Calculated properties

Calculations on YScNb2O8 [P2] (-1.5% biaxial strain in the (001) plane) with DFT (PBEsol) yield a hole effective mass mh* harmonically averaged over directions of 1.832 mₑ, an energy difference ΔE with respect to the unstrained lattice of 3.217 meV atom⁻¹ and an average in-plane stress (σxx + σyy)/2 (tensile > 0) of -2.813 GPa.
Calculations on SrTiO₃ [No. 221] (at the lattice parameters of SrHfO₃) with DFT (PBE) (remark: doubtful) yield a hole effective mass mh* harmonically averaged over directions of 1.347 mₑ.
Calculations on GaAl2PAs2 [Cm] with DFT (PBEsol) yield a hole effective mass mh* harmonically averaged over directions of 0.222 mₑ.
With DFT (PBE), we obtain for tetragonal BaTiO₃ [No. 99] (P = 7.5 GPa) (remark: doubtful) a hole effective mass mh* harmonically averaged over directions of 1.138 mₑ.
Calculations on Sc5InN6 [P-3m1] with DFT (PBE) yield a hole effective mass mh* harmonically averaged over directions of 0.389 mₑ.
With DFT (r2SCAN), we obtain for KF [No. 225] (P = 8 GPa) (remark: doubtful) a hole effective mass mh* harmonically averaged over directions of 2.386 mₑ.
Calculations on ScGe2SbS5 [P3m1] with rev-vdW-DF2 yield a hole effective mass mh* harmonically averaged over directions of 1.148 mₑ.
With revPBE, we obtain for La₃YO₆ [No. 156] (uniaxially strained by -2% along [11̄00]) (remark: doubtful) a hole effective mass mh* harmonically averaged over directions of 2.140 mₑ.
With LAK, we obtain for La₂BiAl₃O₉ [No. 65] (remark: doubtful) a hole effective mass mh* harmonically averaged over directions of 1.354 mₑ.
With revPBE, we obtain for wurtzite AlN (uniaxially strained by +0.8% along [0001]) a hole effective mass mh* harmonically averaged over directions of 0.699 mₑ.
With DFT-LDA, we obtain for LiPO₂ [No. 99] a hole effective mass mh* harmonically averaged over directions of 0.849 mₑ.
With rev-vdW-DF2, we obtain for TlI-type SnS (remark: doubtful) a hole effective mass mh* harmonically averaged over directions of 0.122 mₑ. As measured, SnS (orthorhombic, Pnma) has a hole mass of 0.95 m_e (density-of-states).
Calculations on Sr4ZrTi3O12 [Pmmm] (+1% biaxial strain in the (010) plane) with DFT (r2SCAN) (remark: doubtful) yield a hole effective mass mh* harmonically averaged over directions of 1.274 mₑ.
Calculations on Ba2ScGaO4F2 [I4/mmm] (+1% biaxial strain in the (110) plane) with DFT-LDA (remark: doubtful) yield a hole effective mass mh* harmonically averaged over directions of 1.103 mₑ.
With DFT (PBEsol), we obtain for TiSiC₂ [No. 186] a hole effective mass mh* harmonically averaged over directions of 0.574 mₑ.
Calculations on Hf₂N₂S [No. 194] (-1.5% (0001) biaxial strain) with r2SCAN+rVV10 yield a hole effective mass mh* harmonically averaged over directions of 0.432 mₑ.
Calculations on In₂ScAlN₄ [No. 8] (uniaxially strained by -2% along [100]) with WC yield a hole effective mass mh* harmonically averaged over directions of 1.221 mₑ, an energy difference ΔE with respect to the unstrained lattice of 2.827 meV atom⁻¹ and a stress along the uniaxial loading direction (positive for tension) of -3.240 GPa.
Calculations on BaSrTi2O6 [Pm] with PBE+U (remark: doubtful) yield a hole effective mass mh* harmonically averaged over directions of 1.482 mₑ.
Calculations on La₂ScAlO₆ [No. 123] with AM05 yield a hole effective mass mh* harmonically averaged over directions of 0.750 mₑ.
Calculations on Sc₂SnO₅ [No. 63] with DFT (PBEsol) yield a hole effective mass mh* harmonically averaged over directions of 1.574 mₑ.
Calculations on Ge₃TiO₈ [No. 12] with LDA+U yield a hole effective mass mh* harmonically averaged over directions of 1.413 mₑ.
With DFT (r2SCAN), we obtain for GeSi₂O₆ [No. 21] (uniaxially strained by +0.5% along [100]) (remark: doubtful) a hole effective mass mh* harmonically averaged over directions of 2.780 mₑ.
With DFT (PBEsol), we obtain for InAl3As2P2 [C2] a hole effective mass mh* harmonically averaged over directions of 0.249 mₑ.
Calculations on Ge₄SSe₃ [No. 6] with rev-vdW-DF2 (remark: doubtful) yield a hole effective mass mh* harmonically averaged over directions of 0.474 mₑ.